First-principles data

MnNiSe2S2 [Cm] by rev-vdW-DF2 => electronic density of states near the Fermi level (within about 0.4 eV) 0.514 states/eV per atom, near-EF spin polarization -17.71 %, maximum local spin moment 2.551 μB, energy relative to the composition-weighted average of MnNiS4 and MnNiSe4 in their C2/m forms 0.932 meV per atom
ZrS [P4/nmm], Fe replacing Zr, 1 out of 16 by SCAN+rVV10 => near-EF spin polarization -0.46 %, maximum local spin moment 2.524 μB